formula; space group; case; lab value; theory; work function Φ [eV]
AgCaAs(112̄1) surface; P6̄2m, hexagonal; top layer 2 As, then 2 Ca; -; DFT (r2SCAN); 4.23
Y4CS2; Cmmm; (010) surface, ending in Y over 2 S; -; DFT (r2SCAN); 2.72
Ti3SiC2; P63/mmc; (10-10) surface, ending in half a plane of TiSi over TiC; Ti3SiC2 (P63/mmc): work function = 5.07 eV; DFT (r2SCAN); 4.19
LaRh3Ga2; P6/mmm; (11-21) surface, ending in half a plane of Rh over LaRh2Ga2; -; DFT (r2SCAN); 4.08
Sn₂Cu₂Gd(0 0 1) surface; P4/nmm, tetragonal; top layer Cu, then 2 Sn; -; DFT (r2SCAN); 3.99
Sn₂Ru(1 1 0) surface; I4/mcm, tetragonal; top layer Sn, then 2 Ru; -; DFT (r2SCAN); 4.38
AgMg₂Ca(1 0 0) surface; Cmcm, orthorhombic; top layer AgMg2Ca, then AgMg2Ca; -; DFT (r2SCAN); 3.35
Laves phase U2Fe3Ge; P63/mmc; (10-11) surface, ending in half a plane of U over UFe; -; DFT (r2SCAN); 3.37